Computed values

| Formula | Functional | Remark | Length of the breaking Pt-Cl bond in the transition state [Å] | Cl-Si separation at the saddle point for the nascent bond [Å] | TS imaginary mode frequency with a frozen slab (absolute value) [cm^-1] | Transition-state net Bader charge of the adsorbate [e] | Zero-point energy correction to the forward activation energy [eV] |
|---|---|---|---|---|---|---|---|
| surface reaction PtCl2(CO)2(ads) + SiH3(ads) → PtCl(CO)2(ads) + SiH3Cl(ads) on Si-terminated PtSi(011) (lattice parameters b < a < c) | rev-vdW-DF2 | the barrier may be far too high, as the path may not begin at the reactant's lowest pose; further bonds break past the saddle | 2.95 | 2.16 | 18 | -0.88 | 0.04 |